At the hybrid DFT (HSE06) level, platinum ad-atom on a single freestanding sheet of 2H-phase WSe2 (remark: such sites, shapes and spins missed their lab check) shows a perpendicular height of the Pt atom above the sheet's outermost atomic plane for q = 0 of 1.22 Å, a net Bader charge of Pt in the 0 charge state of -0.20 e, a total spin magnetization for charge state -1 of 1 μ_B, a Pt–Se bond length to the nearest neighbor (q = -1) of 2.42 Å, a perpendicular height of the Pt atom above the sheet's outermost atomic plane for q = -1 of 1.38 Å and a net Bader charge of Pt in the -1 charge state of -0.42 e.